Calculated properties

compound; symmetry; method; remark; energy of mixing from GeSi2N4 and ZrSi2N4 in the Cc structure [meV/atom]
ZrGeSi4N8; P1; vdW-DF-cx; doubtful: it includes the strain energy of another functional's geometry; 79.89